First-principles data

1. cubic ZrCoAs (space group F-43m), under biaxial strain of +1.2% in the (001) plane: WC calculated Eg (direct) 1.895 eV
2. CdHg2Zn2S5 (space group I-4m2), on the lattice of CdHg2Zn2Se5: PBEsol calculated Eg (direct) 0.246 eV
3. rhombohedral Mg3ZnO4 (space group R-3m): rMGGAC (remark: doubtful: the run may have ended in a false, metastable or unconverged electronic or spin state) calculated Eg (direct) 4.250 eV
4. Ag3VTe4 (space group P-43m), +2% biaxial strain in the (110) plane, other dimensions held: rSCAN calculated Eg (direct) 0.649 eV
5. CsMgAgTe2 (space group I-4m2): HSE06 calculated Eg (direct) 2.479 eV
6. trigonal Al3As2Sb (space group P31m): r²SCAN0 calculated Eg (direct) 2.524 eV
7. zincblende InSb (space group F-43m): M06-2X calculated Eg (direct) 2.704 eV; vs experiment: band gap = 0.17 eV (sphalerite, 300 K, direct)
8. orthorhombic Hf3N2O3 (space group Cmcm), same cell size and shape as Ti3N2O3: HSE06 calculated Eg (direct) 4.654 eV
9. rhombohedral In3AlPAs3 (space group R3m), ε_[1-100] = -3%, uniaxial: HSE06 calculated Eg (direct) 0.944 eV, strain energy per atom 6.854 meV per atom, tension-positive uniaxial stress -2.733 GPa
10. AlSiCN (space group P3m1), +1.2% biaxial strain in the (0001) plane: r²SCAN50 calculated Eg (direct) 8.035 eV
11. orthorhombic Cu2GeS2Te (space group Imm2), at 12 GPa: r²SCANh calculated Eg (direct) 1.527 eV
12. rhombohedral MgGa2HfO6 (space group R3), ε_[11-20] = -2.4%, uniaxial: r²SCANh+SOC calculated Eg (direct) 5.295 eV
13. rhombohedral AgIrS2 (space group R-3m): PBEsol calculated Eg (direct) 1.042 eV
14. orthorhombic Ga4PAsSb2 (space group Pmm2), ε_[010] = +0.75%, uniaxial: B3PW91 calculated Eg (direct) 1.049 eV
15. trigonal SrMg2As2 (space group P-3m1), ε_[0001] = +4.5%, uniaxial: TASK calculated Eg (direct) 3.119 eV
16. sinoite (Si2N2O), under biaxial strain of +4.5% in the (001) plane: GLLB-SC calculated Eg (direct) 7.238 eV